Calculated properties

PET-OMat-S (machine-learned potential) run on Y₄Ni₂ZnGa (space group #166) finished: lowest q = 0 optical phonon frequency ν_opt (minus sign if imaginary) = 52.85 cm^-1
PET-OMAD-S (machine-learned potential) run on In₃GaTe₃Se (space group #8), under uniaxial strain of -1.5% in the [010] direction finished: volume = 26.7 Å³/atom
HSE run on Zn₄Te₂SSe (space group #8) finished: CBM effective mass = 0.17 m_e
SOGGA11 run on Cs2MoI6 (space group P-3m1) finished: net magnetic moment μ = 0.22 μB/atom
r²SCAN run on Ca₄Zn₂Al (space group #166) finished: near-Fermi-level density of states (DOS, window half-width ≈ 0.2 eV) = 0.712 states/eV per atom
PET-OMat-S (machine-learned potential) run on MoIr₃Pt₄ (space group #139) finished: volume = 15.1 Å³/atom
SevenNet-l3i5 (machine-learned potential) run on ZrNbC (space group #164), 5 GPa finished: volume = 15.6 Å³/atom
HSE run on strontium stannate (space group #74), +3.6% uniaxial deformation along [010], cell otherwise fixed finished: CBM effective mass = 0.30 m_e
sX-LDA run on BaSrLaTaO₆ (space group #8), under uniaxial strain of +1.5% in the [001] direction finished: theoretical band gap Eg = 4.84 eV
r²SCAN run on Co₂PtNi (space group #38) finished: net magnetic moment μ = 1.26 μB/atom
r²SCAN run on Cs₂GeCl₅Br (space group #107) finished: elastic constant C33 = 17.45 GPa, elastic constant C44 = 8.22 GPa, polycrystalline Poisson's ratio ν (Hill average) = 0.270, longitudinal sound velocity vl (polycrystalline) = 2.463 km/s, transverse sound velocity vt of the polycrystalline aggregate = 1.382 km/s, Debye characteristic temperature from elastic data = 145.1 K
r2SCAN+rVV10 run on CoCuAg (space group #107), 8 GPa finished: volume = 12.6 Å³/atom